compound, symmetry, system, functional, remark, result
individual Ta adatom on W(110) at +3% (tensile) in-plane biaxial strain, -, -, r2SCAN+rVV10, -, "shortest adatom–W bond length at the saddle point of the hop with the lowest activation energy 2.46 angstrom; adatom height at the transition state of the easiest hop, relative to the clean surface's outermost atom 1.93 angstrom; Bader charge at the transition state of the lowest-barrier hop 0.30 e; magnitude of the Hirshfeld atomic spin population N↑ − N↓ of the adatom at the easiest hop's saddle point 0.00 Bohr magnetons"
a Si vacancy near the interface of Si2N2O on Si(001), -, "0.9 Å into the Si from interface 2, at a site bonded to 1 N + 1 O + 2 Si, Fermi level at the VBM of Si, against Si", r2SCAN, one site in one model; a broken-symmetry spin state; not checked against measurements, "ΔE_f, charge state 0 2.54 eV"
O vacancy with added NH near the interface of Al2O3 on Al0.25Ga0.75N(0001), -, "0.8 Å into the amorphous Al2O3 from interface 1, the Ga face, (0001), of Al0.25Ga0.75N against Al2O3", HSE06, one site in one model; a metastable level; this method missed its lab check, (+2/+1) charge transition level above the VBM of Al₀.₂₅Ga₀.₇₅N 0.98 eV
all-amorphous HfO₂-on-SiO₂ stack, -, O atom (bonded to 4 Hf at 2.03 to 2.69 Å; 4.5 Å from the defect's centre; 5.3 Å into the amorphous HfO2 from the interface) at interstitial H (charge -1; 2.9 Å into the amorphous HfO2 from the interface) in a stack, PBEsol ΔSCF on HSE06 geometries, atoms' shifts narrowly missed their lab check; one small model of the interface; includes a wider rearrangement of the stack, "O 1s core-level shift with respect to the mean binding energy in the interior of a-HfO₂ without the defect -0.68 eV; initial-state component of the O 1s binding-energy shift, referenced to the average peak position inside the pristine a-HfO₂ -0.48 eV; core-hole screening part of the oxygen 1s XPS peak shift from the mean position inside the defect-free amorphous HfO₂ layer -0.20 eV"
first intermediate in the aqueous cleavage of the W-O bond of WO2(OH)-OWO2OH (a cluster model of WO3) by oxalic acid, -, "3 further explicit waters, etchant at 1 mol/L, a path on which the metal first binds the new group; at this point: with the bond whole and a new group other than water on the metal", B3LYP-D4/C-PCM, -, internuclear distance of the scissile W–O bond to the leaving group 1.952 angstrom
bare Ru(0001), -, "C atom (bonded to O and 3 C; one of 4 alike) of intact adsorbed Hf(OtBu)4, coverage 0.63 per nm²", PBEsol ΔSCF on r2SCAN+rVV10 geometries, "its lab check passed, but had no case like this", "C 1s binding energy (referenced to the Fermi level, calibrated to one measured line) 286.50 eV"
orthorhombic Hf₀.₅Zr₀.₅O₂(100)/amorphous SiO₂ stack, -, Zr atom (bonded to 6 O at 2.05 to 2.26 Å and 1 Si at 2.83 Å; 4.0 Å from the defect's centre; 1.4 Å into the orthorhombic Hf0.5Zr0.5O2 from the interface) at an O vacancy with added H (charge -1; 0.3 Å into the amorphous SiO2 from the interface) in a stack, PBEsol ΔSCF on HSE06 geometries, atoms' shifts narrowly missed their lab check; one small model of the interface; the alloy is an ordered stand-in; atoms move off their sites, defect-induced shift in the Zr 3d binding energy of the same atom -0.64 eV; initial-state term of ΔE_B(Zr 3d) relative to the same atom in the defect-free model -0.39 eV; final-state contribution to the Zr 3d core-level shift relative to the same atom without the defect -0.25 eV
4H-SiC, P63mc, "S on C's site next to a vacancy of Si, 4H polytype, charge -1, spin 1/2, on the hexagonal site of C and the quasi-cubic site of Si, about C1 symmetry, nucleus: Si with 4 C at 1.84 to 1.89 Å, 1.84 Å from the atom with the most spin", r2SCAN on HSE06 geometries, the isotropic part lacks core polarization, A_iso(²⁹Si) 33.4 MHz; anisotropic part b of the silicon-29 hyperfine interaction (where A∥ = a + 2b) 0.77 MHz
wet-etch step in which H₃PO₄ in water breaks the Si-O bond of the SiO₂ cluster model Si(OH)F₂-OSiH₃, -, "2 further explicit waters, etchant at 1 mol/L, associative path", PBE0-D3(BJ)/SMD//B3LYP-D4, "this method missed its lab check; in ωB97M-V/SMD it lies below a neighboring minimum, so is no barrier from that side", "ΔG of TS2 vs. separated reactants (H transfer, 25 °C) 42.7 kJ mol⁻¹; Gibbs free energy of TS3 (Si-O bond cleavage) relative to the separated reactants at 25 °C 44.4 kJ mol⁻¹"
missing arsenic atom near the interface of In₀.₅Al₀.₅As coherently grown on In₀.₅Ga₀.₅As(001), -, "0.7 Å into the In0.5Ga0.5As from interface 1, at a site bonded to 1 Al + 1 Ga + 2 In", HSE06, one site in one model; one charge is only metastable; this method missed its lab check; includes rebonding, configuration coordinate displacement ΔQ for the +3/+1 transition 18.1 amu^½ Å
the aqueous oxidation of the Si-H bond of Si(SiH3)2(OH)-H (a cluster model of silicon) by ClO⁻, -, "3 further explicit waters, etchant at 1 mol/L, multistep oxidation", LC-ωPBE-D3(BJ)/SMD//B3LYP-D4, "this method missed its lab check; the change with temperature is unreliable; only the oxidant's O transfer was searched, and its Cl transfer may be much faster", log10 of the Eyring rate constant per bond (s⁻¹) at 80 °C and 1 M etchant -2.9
monoclinic hafnium oxide, -, "Ti-for-Hf substitution paired with a S-for-O substitution (Ti_Hf–S_O), in its lowest form at each charge", r2SCAN, its two charges lie on unlike sites or axes; not checked against measurements, "transition level ε(0/-1) measured from the VBM 3.31 eV; d(E_T − E_V)/dp, 0/-1 level -29 meV/GPa; d[E_C − ε(0/-1)]/dP 34 meV/GPa"
a-In–Ga–Zn–O with cation ratio In:Ga:Zn = 1:3:6, -, "Zn atom (bonded to 5 O; 2.29 Å from the defect) at an O vacancy with one H 3.7 Å away (charge -1; as H on metal; the missing O was bonded to 1 Ga and 3 Zn; the metals nearest to the vacant site are Ga at 1.3 Å, Ga at 1.7 Å, Zn at 2.3 Å, Zn at 3.3 Å and Zn at 3.4 Å)", r2SCAN, "such values missed their lab check; a learned potential made the glass; metals trap two of the electrons, and in HSE06 such forms are almost never as stable as charge +1", ⁶⁷Zn quadrupolar coupling constant C_Q 18.3 MHz; asymmetry parameter η of the electric field gradient tensor 0.47
aqueous H2O attack on the Si-O bond of the Si(CH₂Cl)(CH₃)₂-OSiH₃ cluster (silylated oxide or low-k film model), -, "3 further explicit waters, in pure water, associative path", LC-ωPBE-D3(BJ)/SMD//B3LYP-D4, this method missed its lab check, "overall free-energy barrier ΔG‡ (25 °C, largest climb from the reactants or any earlier minimum) 137.0 kJ mol⁻¹; decadic logarithm of the Eyring–Polanyi rate per bond in s⁻¹ at 25 °C in neat water -11.2"
CH₃CH(CH₃)OH* dissociating to CH₃C(CH₃)OH* + H* on Rh(111) at 2.5 Me-amd/nm², -, "1.57 nm² cell, Me-amd: N,N'-dimethylacetamidinate", rev-vdW-DF2, -, "d(C–H) at the transition state for the bond being cleaved 1.59 angstrom; ν_imag of the transition state (magnitude, slab frozen) 882 cm^-1; net Bader charge of the adsorbate at the transition state -0.09 e; zero-point vibrational energy correction to the forward reaction barrier -0.18 eV"
aluminum nitride, -, "vacancy on the Al sublattice paired with a Sc-for-Al substitution (V_Al–Sc_Al), charge -3", r2SCAN, -, q_Bader(N) for one atom 3.5 Å from the defect center -2.31 e; q_Bader(Al) for one atom 3.5 Å from the defect center 2.39 e; q_Bader(Al) for one atom 3.7 Å from the defect center 2.41 e; ⟨q_Bader⟩ over 2 Al atoms at 4.0 Å from the defect centre 2.40 e; ⟨q_Bader⟩ over 2 Al atoms at 4.2 Å from the defect centre 2.39 e; q_Bader(N) for one atom 4.2 Å from the defect center -2.40 e
N₂H₄* → 2 NH₂* at an Ir(211) surface covered beforehand by 1.6 (EtCp) per square nanometre, -, 1.82 nm² cell, harmonic transition-state theory on rev-vdW-DF2, this method missed its lab check on clean surfaces' barriers, decadic logarithm of the forward rate coefficient in s⁻¹ at 200 °C 11.8; decadic logarithm of the forward rate coefficient in s⁻¹ at 300 °C 12.1; decadic logarithm of the forward rate coefficient in s⁻¹ at 400 °C 12.3; log10 of the backward rate constant in site⁻¹ s⁻¹ at 300 °C and unit coverages -10.2
sapphire (alumina), -, "Ag-for-Al substitution (Ag_Al), net spin 1 μB at charge -1 and 0 μB at charge -2", DD-r2SCAN, -, transition level ε(-1/-2) measured from the VBM 4.67 eV; transition level ε(-1/-2) measured down from the CBM 5.48 eV
gaseous BMe2F, -, name: fluorodimethylborane, binary-encounter-Bethe (BEB) theory on G0W0 levels//ωB97X-D3(BJ), not checked against measurements, "k_iz (Maxwellian, T_e = 2 eV) 7.5e-17 m³/s; k_iz (Maxwellian, T_e = 3 eV) 9.1e-16 m³/s; k_iz (Maxwellian, T_e = 5 eV) 8e-15 m³/s; k_iz (Maxwellian, T_e = 10 eV) 5.1e-14 m³/s"
InAlP2 (P-4m2) with Sn on 12.5% of the In sites (1.4×10²¹ cm⁻³), -, "ordered alloy, periodic array of neutral dopants, at the undoped r2SCAN lattice, no spin-orbit coupling", HSE06 on r2SCAN geometries, "not checked against measurements; unreliable, as the coarse k-mesh may polarize the carriers falsely", magnetic moment per impurity atom 0.99 Bohr magnetons; Sn magnetic moment 0.15 Bohr magnetons; magnetic moment on the neighbours of Sn 0.24 Bohr magnetons
lone Au adatom at a step of Ag(100) whose edge runs along a close-packed row, -, -, transition-state theory on r2SCAN+rVV10, this method missed its lab check on barriers, single-path rate of terrace migration by hopping at 25 °C 42 s⁻¹; single-path rate of terrace migration by hopping at 100 °C 5900 s⁻¹; single-path rate of terrace migration by hopping at 250 °C 1.6e+06 s⁻¹; single-path rate of terrace migration by hopping at 400 °C 3.7e+07 s⁻¹
a-In–Ga–Zn–O with cation ratio In:Ga:Zn = 3:1:1, -, "O atom (bonded to 3 In; 3.28 Å from the defect) at an O vacancy (charge 0; the missing O was bonded to 2 In and 1 Ga; nearest metals In at 1.6 Å, Ga at 1.7 Å, In at 2.2 Å, In at 3.1 Å and Zn at 3.5 Å)", LAK on r2SCAN geometries, such values missed their lab check; a learned potential made the glass, oxygen-17 quadrupolar coupling C_Q 3.74 MHz
gallium nitride, -, "Cd-for-Ga substitution paired with a Ca-for-Ga substitution (Cd_Ga–Ca_Ga), net spin 1 μB at charge +1 and 0 μB at charge 0", HSE06, the spin is unsure; may be a broken-symmetry spin state; such energies were too low in their lab check, "vertical PL energy, conduction band electron captured by the defect at q = +1 2.83 eV; vertical optical ionization energy, hole to the valence band, initial charge state +1 0.38 eV"
amorphous In-Ga-Zn oxide (In:Ga:Zn = 4:2:3), -, "Zn atom (bonded to 4 O; to 5 O without the defect; 2.27 Å from the defect) at an O vacancy holding one H (charge -1; as H on metal; the missing O was bonded to 2 In and 2 Zn; nearest metals In at 1.7 Å, In at 2.1 Å, Zn at 2.3 Å, Zn at 2.3 Å and In at 3.2 Å)", HSE06 on r2SCAN geometries, "such values missed their lab check; a learned potential made the glass; metals trap two of the electrons, and in HSE06 such forms are almost never as stable as charge +1", ⁶⁷Zn quadrupolar coupling constant C_Q 18.8 MHz